vertical stack of monolayer ZrS₂ (top) and polar monolayer CuGaP₂Se₆ (bottom), √3×√3 supercell stacked on 1×1 with a 30° rotation, lattice mismatch taken up by the polar layer, whose dipole points away from the ZrS₂ on its side without Cu | r²SCAN+rVV10 (remark: not checked against measurements) | VBM energy difference ΔE_VBM (ZrS₂ minus polar layer): -0.730 eV | ZrS₂ VB edge position relative to E_vac below the polar layer: -6.387 eV | CB offset of ZrS₂ measured from the polar layer's CB edge: -0.380 eV | conduction-band minimum (CBM) energy of ZrS₂, with the vacuum level below the polar layer set to zero: -4.848 eV
monolayer of ZrS₂ atop a polar Al₂Se₃ monolayer isostructural with α-In₂Se₃, 1x1 on 1x1, misfit strain in the polar layer, its P away from ZrS₂, 6-coordinate side at the interface | optB86b-vdW (remark: not checked against measurements) | VBM energy difference ΔE_VBM (ZrS₂ minus polar layer): -0.178 eV | ZrS₂ VB edge position relative to E_vac below the polar layer: -4.689 eV | CB offset of ZrS₂ measured from the polar layer's CB edge: -0.555 eV | conduction-band minimum (CBM) energy of ZrS₂, with the vacuum level below the polar layer set to zero: -3.582 eV